Q: What does HSE06+D3(BJ) give for Sb3AlGa2P2As4 in Cm (remark: doubtful: it includes the strain energy of another functional's geometry)?
A: The Sb3Ga3P2As4–Sb3Al3P2As4 mixing energy (Cm endmembers as reference) is 1.768 meV atom⁻¹.